MgSe (space group P4₂/mnm); MVS; theoretical width of the largest electronic gap close to E_F 3.973 eV; theoretical energy gap between occupied and unoccupied states 3.973 eV; vs experimental value: MgSe (zinc blende, F-43m): band gap = 4.05 eV (300 K)
HfRu₂FeC (space group P4/mmm); PBEsol+DMFT; largest paramagnetic-state d-shell local moment at long times 0.514 μB; largest instantaneous d-shell magnetic moment 1.816 μB